We ran r²SCAN on orthorhombic scandium arsenide (Sc<sub>3</sub>As<sub>2</sub>) (Pnma) and found that its slope of ω(P) for the highest-energy phonon is 3.9 cm-1/GPa, its Grüneisen parameter γ<sub>i</sub> of the highest-wavenumber mode is 1.24, its minimum mode Grüneisen parameter for frequencies at or above 50 cm-1 is 0.8 and its B<sub>0</sub> is 90 GPa.
When monoclinic palladium vanadium oxide (PdV<sub>2</sub>O<sub>6</sub>) (C2/c) is calculated with r²SCAN, the highest polar longitudinal optical phonon frequency is 986 cm^-1.
We ran r2SCAN+rVV10 and r2SCAN on vacancy-ordered double perovskite Cs<sub>2</sub>TeBr<sub>6</sub> (Fm-3m) and found that its electron polaron coupling constant α is 2.22, its polaronic binding energy of a conduction electron is 36 meV, its polaronic electron mass is 0.63 mₑ and its mean energy of the longitudinal polar phonons is 16 meV.
When Dy2W3O12 (C2/c) is calculated with r²SCAN, the static ε<sub>r</sub> is 11.
We ran r2SCAN+U on FeGe(BO3)2 (P-1) and found that its rms vibrational amplitude of Fe in the a direction at 298 K is 0.069 angstrom, its rms displacement of Fe along the b axis at 298 K is 0.070 angstrom, its root-mean-square displacement of iron along the c axis at 298 K is 0.069 angstrom, its rms vibrational amplitude of Ge in the a direction at 298 K is 0.053 angstrom, its rms displacement of Ge along the b axis at 298 K is 0.053 angstrom and its root-mean-square displacement of germanium along the c axis at 298 K is 0.059 angstrom.
We ran r2SCAN+rVV10 on cubic Y-Au-Bi compound Y<sub>3</sub>Au<sub>3</sub>Bi<sub>4</sub> (I-43d) and found that its average vibrational frequency of the yttrium atoms is 113 cm^-1, its average vibrational frequency of the gold atoms is 86 cm^-1 and its average vibrational frequency of the bismuth atoms is 90 cm^-1.
When holes in the valence band of diaspore (AlO(OH)) (Pnma) is calculated with r2SCAN+SOC, the 600 K Seebeck coefficient when doped to 1e+18 carriers per cubic centimeter is 739 uV/K, the 600 K Seebeck coefficient when doped to 1e+19 carriers per cubic centimeter is 541 uV/K, the 600 K Seebeck coefficient when doped to 1e+20 carriers per cubic centimeter is 344 uV/K and the 600 K Seebeck coefficient when doped to 1e+21 carriers per cubic centimeter is 163 uV/K.
When trigonal barium palladium vanadium oxide (BaPdV<sub>2</sub>O<sub>8</sub>) (P-3) is calculated with HSE06, the ion-clamped dielectric constant is 4.78, the index of refraction (n) is 2.19, the birefringence Δn is 0.191, the sub-bandgap reflectance is 0.139 and the high-frequency polarizability α<sub>∞</sub> is 22.6 Å³ per formula unit.
When trigonal mercury cadmium telluride (HgCdTe<sub>2</sub>) (P3m1) is calculated with r2SCAN+rVV10, the average linear thermal expansion coefficient at 100 K is 1.5 10⁻⁶/K, the average linear thermal expansion coefficient at 200 K is 3.3 10⁻⁶/K, the average linear thermal expansion coefficient at 300 K is 3.7 10⁻⁶/K, the average linear thermal expansion coefficient at 400 K is 3.9 10⁻⁶/K, the average linear thermal expansion coefficient at 500 K is 3.9 10⁻⁶/K and the average linear thermal expansion coefficient at 700 K is 4.0 10⁻⁶/K.
When orthorhombic rubidium silver uranium selenide (RbAgUSe<sub>3</sub>) (Cmcm) is calculated with r2SCAN+rVV10 and HSE06, the ion-clamped dielectric constant is 5.89, the ε<sub>ion</sub> is 5.54, the index of refraction (n) is 2.43, the birefringence Δn is 0.517, the sub-bandgap reflectance is 0.173 and the high-frequency polarizability α<sub>∞</sub> is 25.2 Å³ per formula unit.
We ran r2SCAN+SOC on negative charge carriers (e⁻) in delta1-LiZnPO<sub>4</sub> and found that its peak τ-scaled power factor σS²/τ at 300 K is 3.0 ×10¹⁰ W/(m K² s), its peak τ-scaled power factor σS²/τ at 600 K is 8.5 ×10¹⁰ W/(m K² s) and its peak τ-scaled power factor σS²/τ at 900 K is 16 ×10¹⁰ W/(m K² s).
When holes in the valence band of orthorhombic magnesium zinc oxide (MgZn<sub>3</sub>O<sub>4</sub>) (Pmn2<sub>1</sub>) is calculated with r2SCAN+SOC, the 900 K Seebeck coefficient when doped to 1e+18 carriers per cubic centimeter is 831 uV/K, the 900 K Seebeck coefficient when doped to 1e+19 carriers per cubic centimeter is 633 uV/K, the 900 K Seebeck coefficient when doped to 1e+20 carriers per cubic centimeter is 435 uV/K and the 900 K Seebeck coefficient when doped to 1e+21 carriers per cubic centimeter is 241 uV/K.